RuAl7 (P2/m) / DFT-PBEsol / elastic Debye temperature θD 459.8 K
Ni5Sn (C2/m) / DFT-HSE06 / elastic Debye temperature θD 374.1 K
CsIrTe2 (P63/mmc) / SOGGA11 / elastic Debye temperature θD 174.8 K
AuAlS2 (P42/m) / MACE-MPA-0+D3(BJ) (machine-learned potential) / elastic Debye temperature θD 172.8 K
Ga4AlAs5 (I-4) / PET-OMAD-S (machine-learned potential) / elastic Debye temperature θD 319.1 K
TlGa4AlP6 (P3m1) / HISS / elastic Debye temperature θD 415.5 K
Ca6PtAg (Amm2) / DFT-PBEsol / elastic Debye temperature θD 197.4 K
RbYTe2 (R-3m) / DFT-PBEsol / elastic Debye temperature θD 189.9 K
SrV2O6 (C2/m) / DFT-PBEsol / elastic Debye temperature θD 319.8 K
BaB2SiS6 (P1) / DFT-PBEsol / elastic Debye temperature θD 384.1 K
CaCu2O3 (Cmmm) / DFT-HSE06 / elastic Debye temperature θD 458.5 K
Ta5Rh (C2/m) / DFT-PBEsol / elastic Debye temperature θD 299.7 K
VTiWSi6 (P2) / DFT-PBEsol / elastic Debye temperature θD 687.1 K
PtRh2 (I4/mmm) / DFT-PBEsol / elastic Debye temperature θD 415.4 K
CdZn3Si2O8 (R-3m) / DFT-PBEsol / elastic Debye temperature θD 507.4 K
Ti2ZnGa (P4/mmm) / DFT-HSE06 / elastic Debye temperature θD 388.0 K
In2SnTe4S (P1) / PET-OMAD-S (machine-learned potential) / elastic Debye temperature θD 128.4 K
Mg3Cd3S4Se2 (P4mm) / DFT-PBEsol / elastic Debye temperature θD 358.2 K
SrAg2Se2 (P-3m1) / DFT-HSE06 / elastic Debye temperature θD 211.3 K
Ta2MoCN2 (Ama2) / DFT-PBEsol / elastic Debye temperature θD 557.9 K
BeCuP (R-3m) / DFT-PBEsol / elastic Debye temperature θD 508.1 K
RuIrAu2 (I-4m2) / DFT-PBEsol / elastic Debye temperature θD 270.2 K
Zr2AgCu (P4mm) / DFT-PBEsol / elastic Debye temperature θD 321.4 K
Al4P2AsSb (I-4) / GFN1-xTB (tight binding) / elastic Debye temperature θD 357.7 K